Simulation summary

Q: What does DFT-r2SCAN give for FeCr₂Se₄ in C2/m (remark: the magnetic order is undecided)?
A: The saturation magnetisation μ_0M_s is 0.00 T and the energy gain of the FM state over the most stable alternative spin configuration is -16 meV per magnetic atom.

Task: estimate the DFT-HSE06 result for CsLaHgS₃ in Cmcm.
Answer: calculated E_g 2.96 eV

Task: estimate the r2SCAN+U result for Ac₂CoMoO₆ in P1̄.
Answer: net magnetization 0.00 μB/atom

Task: estimate the r2SCANh result for Mg₇Al₂O₁₀ in P2/m.
Answer: calculated E_g 6.02 eV

Task: estimate the r2SCAN+U result for Fe(OH)₂F in Cc.
Answer: net magnetization 0.00 μB/atom

Task: estimate the r2SCAN+rVV10 with independent particles and HSE06's gap, at long wavelengths result for AcAlF₆ in R3̄m (gap: HSE06, wavelength: 150, thickness: 500).
Answer: n(0) (IPA) 1.53 and zero-frequency birefringence at the independent-particle level 0.019

Q: What does r2SCAN+rVV10 give for TlHg₂SbTe₄ in R3̄m?
A: The G is 12 GPa and the elastic modulus (E) is 34 GPa.

Task: estimate the r2SCAN+rVV10 result for PbEuSe₂ in R3̄m (remark: the magnetic order is undecided).
Answer: net magnetization 1.75 μB/atom

Q: What does DFT-r2SCAN give for ScRh6GeP3 in P-6?
A: The theoretical density is 8.69 g/cm3, the energy above the convex hull of competing phases is 29 meV atom⁻¹, the cohesive energy is 5.52 eV per atom and the DOS(E_F) is 0.44 per eV per atom.

Task: estimate the r2SCAN+rVV10 result for Rb₂Sr₂Te₃ in I2₁3.
Answer: net magnetization 0.00 μB/atom

Task: estimate the DFT-PBE result for KCrCl3 in Pnma.
Answer: theoretical density 2.69 g/cm3, energy above the convex hull of competing phases 54 meV atom⁻¹, cohesive energy 3.26 eV per atom and DOS(E_F) 0.20 per eV per atom

Task: estimate the DFT-r2SCAN result for Si7O2N7H3 in P1.
Answer: calculated smallest direct band-gap energy E_g,dir 6.08 eV

Task: estimate the r2SCAN+U result for Co2SbO5 in P1.
Answer: mean atomic volume 12.7 Å3/atom

Task: estimate the r2SCAN+U result for MnO(OH) in P1.
Answer: E_f -1.65 eV per atom
When MnO(OH) (monoclinic, P21/c) is measured, the formation enthalpy is -577 kJ/mol (298 K).

Task: estimate the DFT-r2SCAN result for ZrPd2Be in Fm-3m.
Answer: calculated E_g 0.00 eV

Q: What does r2SCAN+rVV10 give for Ta₄MoCN₄ in Amm2?
A: The mean atomic volume is 10.6 Å3/atom.